Calculated properties

## tetragonal ZnNi₁₄Si (space group I4/mmm), (111) surface
r2SCAN results
ΔE_S* (r2SCAN): -2.101 eV

## orthorhombic CoDySi₂ (space group Cmcm)
r2SCAN results
remark: −2.43 eV on another face
ΔE_S* (r2SCAN): -2.17 eV

## Co3ZnN (space group Pm-3m), (111) surface, slab: large
r2SCAN results
ΔE_S* (r2SCAN): -2.218 eV

## MnFe2Co3 (space group P4/mmm), (110) surface, slab: large
r2SCAN results
ΔE_S* (r2SCAN): -2.77 eV